{"compound": "elemental silicon (Si)", "system": "Sb_Si–Clᵢ center, charge 0, atom: Sb with 6 Si at 2.53 to 3.04 Å and 1 Cl at 2.69 Å, part of the defect", "method": "HSE06 ΔSCF on r²SCAN geometries", "remark": "such values missed their lab check, which had only other elements; one k-point can split like atoms by about 0.3 eV", "Sb 3d core-level shift with respect to Sb_Si in the +1 charge state [eV]": -1.19}
{"compound": "Si dangling bond back-bonded to three N atoms near the interface of Si₃N₄ on the polar faces of Al₀.₂₅Ga₀.₇₅N", "system": "1.0 Å into the amorphous Si3N4 from interface 2, the N face, (000-1), of Al0.25Ga0.75N against Si3N4, total charge 0, reaction: Si• + H2O → Si-OH + H", "method": "DFT-HSE06", "remark": "one path at one site in one model; the released atom ends up bonded, not free; not checked against measurements", "initial-state energy on the reaction path, measured from the bare neutral dangling bond and isolated H₂O [eV]": 0.01, "TS energy referenced to the separated reactants, neutral dangling bond and gas-phase H₂O [eV]": 1.22, "final-state energy relative to the isolated neutral dangling bond and gas-phase H₂O [eV]": 0.43}